Calculated properties

Compound & Symmetry & Method & Remark & Mean electronic relative permittivity & Long-wavelength refractive index (mean over directions) \\
\hline
ordered MgSn$_{0.5}$Si$_{0.5}$N$_2$ & P222$_1$, No. 17 & DFT (PBEsol) & - & 5.340 & 2.311 \\
BaS$_2$O & Aea2, No. 41 & DFT (PBEsol) & doubtful & 4.729 & 2.175 \\
ordered In$_{0.5}$Ga$_{0.5}$LuO$_3$ & C2/m, No. 12 & DFT (PBEsol) & - & 4.882 & 2.209 \\
Al3GaSi2O10 & Cm & DFT (PBEsol) & - & 3.293 & 1.815 \\